Simulation summary

hcp-Zr symmetric tilt GB, GB plane (11-25), tilt axis [1-100] / r2SCAN (remark: not checked against measurements) / bulk work of separation W<sub>sep</sub> for the same planes as the GB 3.89 J/m²
(60-61) twin in WC-type TaN / r2SCAN (remark: not checked against measurements) / bulk work of separation W<sub>sep</sub> for the same planes as the GB 6.91 J/m²
(21-31) twin boundary in hcp Ti / r2SCAN (remark: not checked against measurements) / bulk work of separation W<sub>sep</sub> for the same planes as the GB 4.08 J/m²